Computed values

With r2SCAN, we obtain for KNa2Sb (space group Fm-3m) a formation enthalpy of -0.6 eV atom⁻¹.
With LDA, we obtain for L12 FePt3 (space group Pm-3m) (remark: not the ground state) a lowest zone-center optical phonon frequency (negative if imaginary) of 112.6 cm⁻¹.
Calculations on Si4As7N (space group R3) with r2SCAN yield an a-axis length of 8.296 Å, a lattice parameter c of 10.25 Å, a calculated density of 5.308 g cm⁻³ and an average nearest-neighbor distance ⟨dNN⟩ of 2.240 Å.
Calculations on Na2TlAsSe4 (space group I-42m) with LDA yield a calculated Eg^dir of 1.224 eV.
With r2SCAN, we obtain for Mo6ZnSi (space group Pm-3) a mean density of states in a window of roughly ±0.2 eV centred on EF of 0.418 states/eV per atom.
Calculations on GaAl3As2PSb (space group Pm) (+1% biaxial strain in the (001) plane) with HSE06 (remark: without LO-TO splitting) yield a highest phonon wavenumber at q = 0 (without LO–TO splitting) of 410 cm⁻¹.
Calculations on Gd3AlC (space group Pm-3m) (-3.6% biaxial strain in the (001) plane, other dimensions held) with optB88-vdW+U+SOC yield a mean density of states in a window of roughly ±0.2 eV centred on EF of 0.504 states/eV per atom, a max. atomic spin moment ms of 6.864 μ_B and a max. abs. orbital moment on a single atom of 0.006 μ_B.
With PBEsol, we obtain for CsBrF6 (space group R-3m) (biaxial ε∥ = +0.75%, (11-20) plane) a lowest zone-center optical phonon frequency (negative if imaginary) of 20.45 cm⁻¹.